Calculations on Cd6S3Se2Te (Cm, no. 8) with DFT-r2SCAN (remark: doubtful: it includes the strain energy of another functional's geometry) yield a formation energy of -0.70 eV atom⁻¹.